DFT results

hybrid DFT (HSE06) predicts that a (100)-cut slab of Ag1 In1 (thickness t ≈ 13 Å (ordered-cell indices)) has a density of states within about 0.2 eV of the Fermi level of 0.285 states/eV per atom.
DFT (PBEsol) predicts that Ag2 Au1 Pt1 (11-20) [P-6m2] (4.2 Å thick layer) (remark: doubtful) has a density of states within about 0.2 eV of the Fermi level of 0.617 states/eV per atom.